Simulation summary

[TASK] W_Ga-H complex near the a-SiO2/a-InGaZnO4 interface, 2.7 Å into the amorphous InGaZnO4 from interface 1 (remark: one site in one model; the glass itself may hold the carrier; the passivant doesn't stay bonded at the defect; includes a wider rearrangement of the stack; an unsure charge correction; its depth differs with its charge; the same calculation in HSE06 missed its lab check): (+4/+1) charge transition level above the a-InGaZnO4 VBM = 2.16 eV
[TASK] O-deficient site (V_O) with 2 H added, close to the a-Al2O3/a-InGaZnO4 interface, 1.2 Å into the amorphous Al2O3 from interface 1 (remark: one site in one model; one charge is only metastable; the passivant doesn't stay bonded at the defect; includes a wider rearrangement of the stack; its depth differs with its charge; the same calculation in HSE06 missed its lab check): (+2/0) charge transition level above the a-InGaZnO4 VBM = 3.20 eV